Computed values

Compound & Space group & Functional & Remark & ΔH_mix relative to In5SnSb3Te (P1) and In5SnAs3Te (P1) [meV per atom] \\
\hline
AsIn5Sb2SnTe & P1 & HSE06 & doubtful: it includes the strain energy of another functional's geometry & 3.262 \\